| formula | case | theory | remark | reverse reaction barrier with respect to separately adsorbed products [eV] |
|---|---|---|---|---|
| the reaction Al(CH3)* → Al* + CH3* on Al/Rh-terminated RhAl(110) precovered with 5.9 Al(CH3) per nm² | 1.01 nm² cell | r2SCAN+rVV10//rev-vdW-DF2 | the same calculation in rev-vdW-DF2 missed its lab check on clean surfaces' barriers; the layer rearranges into a higher form than its reference, and a lower one may exist; the barrier may be too high, as the path starts above the reactants' lowest state; the saddle has no imaginary mode on a rigid slab | 0.20 |
| the reaction HCl* → Cl* + H* on Ru(0001) precovered with 6.9 Cl per nm² | 1.02 nm² cell | optB88-vdW//rev-vdW-DF2 | the same calculation in rev-vdW-DF2 missed its lab check on clean surfaces' barriers; the saddle is mainly another motion than the bond's breaking | 0.95 |